Task: estimate the DFT-r2SCAN result for Ag3AlGa2S6 (space group P31m).
Answer: formation enthalpy -0.62 eV atom⁻¹

Task: estimate the PET-OMat-S (machine-learned potential) result for V2Pd (space group P4/nmm) (at 6 GPa) (remark: without LO-TO splitting).
Answer: highest Γ-point phonon frequency 321 cm⁻¹

Task: estimate the DFT-r2SCAN result for V₄GaSiC₂ (space group P-6m2) (remark: without LO-TO splitting).
Answer: highest Γ-point phonon frequency 682 cm⁻¹

Task: estimate the DFT-HSE06 result for ordered Sr₀.₇₅Ba₀.₂₅S (space group P4/mmm).
Answer: calculated E_g 3.30 eV

Q: What does PBEsol+SOC give for Co₂Ni₂GeSi (space group P4mm)?
A: The density of states within about 0.2 eV of the Fermi energy is 1.213 states/eV per atom, the largest on-site spin moment is 0.478 μB and the maximum absolute site-resolved orbital moment m_orb is 0.058 μB.

Task: estimate the DFT-r2SCAN result for Ta₂AlC (space group R3m).
Answer: ρλ perpendicular to the c-axis 10.17 10⁻¹⁶ Ω m² and c-axis resistivity scaling figure of merit (ρ_0λ) 47.92 10⁻¹⁶ Ω m²

Q: What does DFT-PBEsol give for ZrCoNiGa (space group Imm2)?
A: The net spin moment is 0.07 μB per atom.

Q: What does DFT-r2SCAN give for SrPdO₃ (space group P6₃22)?
A: The static ε_r is 11.0.